Calculated properties

Ag2Hg4Cd2In2TeS9 (C2)
functional: r²SCAN+rVV10
shear modulus: 13 GPa
modulus of elasticity in tension: 36 GPa

C3 Li2 Mg1 (P-4n2)
functional: r2SCAN
total magnetic moment per atom: 0.00 μB per atom

zinc-blende HgTe, face: (1 0 0)
functional: LDA
weighted surface energy of the Wulff shape: 0.27 J/m^2
proportion of the equilibrium particle surface occupied by the dominant facet type: 74 %
flatness of the Wulff construction: 1
elongation of the equilibrium crystal shape: 1
equilibrium crystal shape (ECS) sphericity Ψ: 0.94
energy of formation of a 5 nm nanocrystal: -0.058 eV/atom

PdZr8As3Te9 (R-3m)
functional: r2SCAN
total magnetic moment per atom: 0.00 μB per atom

Y2Mn3Al9 (Cmcm)
functional: r2SCAN
maximum local magnetic moment: 3.02 Bohr magnetons
Js: 0.38 T
absolute DOS spin polarization at EF: 79 %
energy by which FM order is favored over the best competing order: 36 meV per magnetic atom

Al3 Ni1 Ta2 (P63/mmc)
functional: r2SCAN
mean formation energy of a set of vacancies: 2.86 eV

Li1 N6 Na1 Zr4 (P3112)
functional: r2SCAN
ρ: 5.49 g/cc
energy relative to competing phases: 46 meV atom⁻¹
E_coh: 6.11 eV/atom

Na3 O4 V1 (Pmn21), (1 2 0) slab
functional: r2SCAN
specific surface energy: 0.44 J/m^2